{"compound": "PtAuPb2", "space_group": "P-3m1", "method": "HSE06 hybrid DFT", "density of states within about 0.2 eV of the Fermi energy [states/eV per atom]": 0.389, "mean Fermi speed [10⁵ m/s]": 9.844}